Q: What does ωB97M-V//r2SCAN+rVV10 give for the reaction Zr* + 4 F* + 3 NH3(g) → Zr vacancy + ZrF(NH2)3(g) + 3 HF(g) at a top Zr atom (originally bonded to 6 F; already out on the surface, 6.4 Å from its lattice site) on fluorinated (1̄11) surface of monoclinic ZrO₂ with 18.0 F atoms per nm² (in a rebuilt form of the surface, 1.33 nm² cell) (remark: r2SCAN+rVV10 missed its lab check on which materials etch; the surface has many rebuilt forms, and lower ones may exist; the surface is metastable, as it has a lower form)?
A: The overall reaction energy per atom removed is 6.28 eV.